L21 YbAu2In
functional: r²SCAN
bare plasma frequency ωpl: 5.58 eV
RMS Fermi velocity: 6.20 ×10⁵ m/s
ρ·λ: 10.2 ×10⁻¹⁶ Ω m²

Ge2 Ni3 (Pmma)
functional: r²SCAN
bare plasma frequency ωpl: 4.07 eV
RMS Fermi velocity: 3.91 ×10⁵ m/s
ρ·λ: 13.1 ×10⁻¹⁶ Ω m²
lowest Drude plasma frequency: 2.82 eV
ωp,max: 5.16 eV
product of resistivity and electron mean free path along the most favourable axis: 9.07 ×10⁻¹⁶ Ω m²

In3 La8 Ru1 (P6_3mc)
functional: r²SCAN
bare plasma frequency ωpl: 1.43 eV
RMS Fermi velocity: 2.20 ×10⁵ m/s
ρ·λ: 54.7 ×10⁻¹⁶ Ω m²
lowest Drude plasma frequency: 1.33 eV
ωp,max: 1.61 eV
product of resistivity and electron mean free path along the most favourable axis: 40.1 ×10⁻¹⁶ Ω m²

Ag2 Ba1 Ga1 Ge1 (P4/nmm)
functional: r²SCAN
bare plasma frequency ωpl: 4.47 eV
RMS Fermi velocity: 5.94 ×10⁵ m/s
ρ·λ: 15.5 ×10⁻¹⁶ Ω m²
lowest Drude plasma frequency: 3.55 eV
ωp,max: 4.87 eV
product of resistivity and electron mean free path along the most favourable axis: 12.9 ×10⁻¹⁶ Ω m²

Al1 Co6 Y12 (Im-3)
functional: r²SCAN
bare plasma frequency ωpl: 1.29 eV
RMS Fermi velocity: 1.47 ×10⁵ m/s
ρ·λ: 47.7 ×10⁻¹⁶ Ω m²
spin polarization of the current: -24 %

Ge1 Ni5 Sc6 (Cmmm)
functional: r²SCAN
bare plasma frequency ωpl: 4.32 eV
RMS Fermi velocity: 4.18 ×10⁵ m/s
ρ·λ: 11.8 ×10⁻¹⁶ Ω m²
lowest Drude plasma frequency: 4.17 eV
ωp,max: 4.43 eV
product of resistivity and electron mean free path along the most favourable axis: 11.1 ×10⁻¹⁶ Ω m²

Ba1 Ni1 (R-3m)
functional: r2SCAN+rVV10
bare plasma frequency ωpl: 2.20 eV
RMS Fermi velocity: 2.94 ×10⁵ m/s
ρ·λ: 34.1 ×10⁻¹⁶ Ω m²
lowest Drude plasma frequency: 1.67 eV
ωp,max: 2.42 eV
product of resistivity and electron mean free path along the most favourable axis: 27.5 ×10⁻¹⁶ Ω m²

SrPtAs (P-6m2)
functional: r²SCAN
bare plasma frequency ωpl: 4.93 eV
RMS Fermi velocity: 6.80 ×10⁵ m/s
ρ·λ: 15.2 ×10⁻¹⁶ Ω m²
lowest Drude plasma frequency: 2.07 eV
ωp,max: 5.85 eV
product of resistivity and electron mean free path along the most favourable axis: 11.5 ×10⁻¹⁶ Ω m²

Ca1 Co4 P2 (P4_2/mnm)
functional: r²SCAN
bare plasma frequency ωpl: 2.14 eV
RMS Fermi velocity: 1.78 ×10⁵ m/s
ρ·λ: 21.9 ×10⁻¹⁶ Ω m²
lowest Drude plasma frequency: 1.54 eV
ωp,max: 3.00 eV
product of resistivity and electron mean free path along the most favourable axis: 11.7 ×10⁻¹⁶ Ω m²

Bi1 In2 La1 (P4/mmm)
functional: r2SCAN+rVV10
bare plasma frequency ωpl: 6.20 eV
RMS Fermi velocity: 9.29 ×10⁵ m/s
ρ·λ: 12.6 ×10⁻¹⁶ Ω m²
lowest Drude plasma frequency: 5.94 eV
ωp,max: 6.69 eV
product of resistivity and electron mean free path along the most favourable axis: 11.2 ×10⁻¹⁶ Ω m²

C2 Pt1 Ta4 (Cmcm)
functional: r²SCAN
bare plasma frequency ωpl: 3.41 eV
RMS Fermi velocity: 4.14 ×10⁵ m/s
ρ·λ: 19.4 ×10⁻¹⁶ Ω m²
lowest Drude plasma frequency: 2.36 eV
ωp,max: 4.69 eV
product of resistivity and electron mean free path along the most favourable axis: 11.5 ×10⁻¹⁶ Ω m²

Ag2 Cu1 Ga8 (Immm)
functional: r²SCAN
bare plasma frequency ωpl: 6.62 eV
RMS Fermi velocity: 10.2 ×10⁵ m/s
ρ·λ: 12.1 ×10⁻¹⁶ Ω m²
lowest Drude plasma frequency: 4.99 eV
ωp,max: 7.67 eV
product of resistivity and electron mean free path along the most favourable axis: 9.52 ×10⁻¹⁶ Ω m²